Calculations on the Na2 Se3 Sn1 (0 1 0) surface (#14) with r2SCAN+rVV10 yield a surface energy of 0.29 J/m2.

Calculations on the Nb6 Os1 Pd1 (1 0 0) surface (#200) with DFT (r2SCAN) yield a surface energy of 2.62 J/m2.

Calculations on the Ag2 Si1 Te3 (1 0 0) surface (#44) with r2SCAN+rVV10 yield a surface energy of 0.30 J/m2.

Calculations on the Co1 Ge2 Mg1 (1 1 2) surface (#63) (without spin polarization) with DFT (r2SCAN) yield a surface energy of 1.06 J/m2.

Calculations on the ordered ZnSe0.8S0.2 (11-23) surface (#160) with r2SCAN+rVV10 yield a surface energy of 0.70 J/m2.

With DFT (r2SCAN), we obtain for the Pt1 Sn1 Te1 (1 0 0) surface (#198) a surface energy of 0.77 J/m2.

Calculations on the (01-12) surface of BiGaO3 (R3c) with r2SCAN+rVV10 yield a surface energy of 0.99 J/m2.

With r2SCAN+rVV10, we obtain for the Bi1 Cs1 Ga1 (0 0 1) surface (#129) a surface energy of 0.15 J/m2.

Calculations on the Cd2 Mg1 S3 (3 1 0) surface (#36) with r2SCAN+rVV10 yield a surface energy of 0.60 J/m2.

Calculations on the Co8 Cu1 Hf3 (01-15) surface (#160) with DFT (r2SCAN) yield a surface energy of 2.53 J/m2.

With r2SCAN+rVV10, we obtain for the MgZn2-type YRu2 (10-10) surface a surface energy of 2.24 J/m2.

Calculations on the (010) surface of MAB phase Mn2AlB2 (Cmmm) with DFT (r2SCAN) yield a surface energy of 1.92 J/m2.

Calculations on the Ca2 Mn3 O8 (1 1 0) surface (#12) with DFT (r2SCAN) yield a surface energy of 1.16 J/m2.

With DFT-LDA, we obtain for the Al3 Cu1 Er3 Si2 (21-30) surface (#189) a surface energy of 1.56 J/m2.

With DFT (r2SCAN), we obtain for the ordered Ga0.75Al0.25P (3 3 1) surface (#215) (remark: may be polar) a surface energy of 1.20 J/m2.

With DFT (r2SCAN), we obtain for the Ge1 Mn5 (1 3 1) surface (#65) a surface energy of 1.38 J/m2.